First-principles data

Q: What does r²SCAN+rVV10 give for GeH4Mg4Ni (No. 111)?
A: The formation energy is -0.3 eV per atom.

Task: estimate the r²SCAN+rVV10 result for BBa2ClN2 (No. 166).
Answer: static dielectric constant 8

Task: estimate the DD-RSH-CAM with spin-orbit coupling result for kesterite Na2S4SnZn.
Answer: calculated band gap 4.1 eV
As measured, Na2S4SnZn (I-4) has a band gap of 3.1 eV (tetragonal).

Task: estimate the DFT-HSE06 result for Rb2TeO3 (C2/m).
Answer: calculated band gap 4.8 eV

Task: estimate the DFT-HSE06 result for Cs2SnSe3 (C2/m).
Answer: calculated band gap 2.8 eV

Q: What does the Bethe-Salpeter equation (on r²SCAN's bands) give for Bi(HF2)3 (Pm-3)?
A: The binding energy of the lowest singlet exciton by the Bethe-Salpeter equation is 1.098 eV, the height of the first bright exciton above the lowest singlet is 0.000 meV, the total oscillator strength of the first bright exciton is 30.73 per nm³, the best-polarised oscillator strength of the first bright exciton is 30.7 per nm³ and the height of the lowest singlet exciton above the lowest triplet is 449.3 meV.

Task: estimate the DFT-HSE06 result for CaSiZn (No. 216).
Answer: formation energy -0.2 eV per atom

Q: What does DFT-r2SCAN give for HfSi (hafnium monosilicide) (No. 63)?
A: The formation energy is -0.9 eV per atom.
In experiments on HfSi (Pnma), the formation enthalpy is -142 kJ/mol (298 K).

Task: estimate the DFT-PBE result for B4Ra2Rh5 (No. 69).
Answer: formation energy -0.3 eV per atom

Q: What does r²SCAN+rVV10 give for Br4CuGa (No. 112)?
A: The net magnetic moment is 0.0 μB per atom.

Q: What does DFT-PBEsol give for BaCuSi (P-6m2)?
A: The density is 5.26 g/cm³ and the states at Fermi level is 0.75 per eV per atom.

Task: estimate the DFT-r2SCAN result for Br3LiSr (No. 161) (remark: without LO-TO splitting).
Answer: highest zone-center phonon frequency 232 cm⁻¹